Crystal  Space group  Method  Result
Ta3C  R-3m  DFT (r2SCAN)  lowest plasmon frequency 19.72 eV
V5SiC2  I4/mcm  DFT (r2SCAN)  lowest plasmon frequency 23.44 eV; spectral extent of optical hyperbolicity 0.00 eV
Mg2Pt6B  P4/mmm  DFT (r2SCAN)  lowest plasmon frequency 22.03 eV
Y5Tl3  P63/mcm  DFT (r2SCAN)  lowest plasmon frequency 11.28 eV
antiperovskite Mn3IrN  Pm-3m  DFT (r2SCAN)  lowest plasmon frequency 20.17 eV
EuNi2Ge2  I4/mmm  DFT (r2SCAN)  lowest plasmon frequency 15.07 eV
LaPdAg2  Cmcm  DFT (r2SCAN)  lowest plasmon frequency 8.41 eV
Ni3In2Se2 shandite  -  DFT (r2SCAN)  lowest plasmon frequency 15.05 eV; spectral extent of optical hyperbolicity 0.00 eV
TaCr2  P63/mmc  DFT (r2SCAN)  lowest plasmon frequency 21.02 eV; spectral extent of optical hyperbolicity 0.00 eV
Cu3SiO4  I-42m  DFT (r2SCAN)  lowest plasmon frequency 17.38 eV; spectral extent of optical hyperbolicity 0.00 eV
BaRh2GeAs  I4mm  DFT (r2SCAN)  lowest plasmon frequency 15.14 eV; spectral extent of optical hyperbolicity 0.00 eV
Sr4Au3Zn  Pmm2  DFT (r2SCAN)  lowest plasmon frequency 7.67 eV
Y4Rh3Ir  P4/mmm  DFT (r2SCAN)  lowest plasmon frequency 10.66 eV; spectral extent of optical hyperbolicity 0.00 eV
TmRuB2  Pnma  DFT (r2SCAN)  lowest plasmon frequency 19.48 eV; spectral extent of optical hyperbolicity 0.00 eV
Pd2CuSn  Pmma  DFT (r2SCAN)  lowest plasmon frequency 14.33 eV
V3GaC  Cmcm  DFT (r2SCAN)  lowest plasmon frequency 19.14 eV; spectral extent of optical hyperbolicity 0.00 eV
EuMnBi2  I4/mmm  r2SCAN+rVV10  lowest plasmon frequency 12.41 eV; spectral extent of optical hyperbolicity 0.39 eV
Ti6Ir7Ga16  Fm-3m  DFT (r2SCAN)  lowest plasmon frequency 18.81 eV
Zr2PdSb3  P-4m2  DFT (r2SCAN)  lowest plasmon frequency 16.49 eV
Ti4Ni4Ge7  I4/mmm  DFT (r2SCAN)  lowest plasmon frequency 19.02 eV; spectral extent of optical hyperbolicity 0.00 eV
Ni3RhAl4  P4/mmm  DFT (r2SCAN)  lowest plasmon frequency 18.95 eV
Ba2NiRhZn6  R-3m  DFT (r2SCAN)  lowest plasmon frequency 10.63 eV; spectral extent of optical hyperbolicity 0.00 eV
TcBe22  Fd-3m  DFT (r2SCAN)  lowest plasmon frequency 19.78 eV
MgFe2Rh4Al  P4/mmm  DFT (r2SCAN)  lowest plasmon frequency 16.76 eV; spectral extent of optical hyperbolicity 0.00 eV
Mn11Si5  Pm-3m  DFT (r2SCAN)  lowest plasmon frequency 22.02 eV
ThPb3  Pm-3m  DFT (r2SCAN)  lowest plasmon frequency 13.05 eV
dinickel phosphide  P-62m  DFT (r2SCAN)  lowest plasmon frequency 21.10 eV; spectral extent of optical hyperbolicity 0.00 eV
Pt2Ge  I4/mmm  DFT (r2SCAN)  lowest plasmon frequency 18.25 eV
Sc6InS4  Cmcm  DFT (r2SCAN)  lowest plasmon frequency 12.26 eV
Co2GaAl  P4/mmm  DFT (r2SCAN)  lowest plasmon frequency 19.06 eV
HfPt5Sb  P4/mmm  DFT (r2SCAN)  lowest plasmon frequency 21.71 eV; spectral extent of optical hyperbolicity 0.00 eV
BaAu3Ge  P4/nmm  DFT (r2SCAN)  lowest plasmon frequency 10.56 eV; spectral extent of optical hyperbolicity 0.00 eV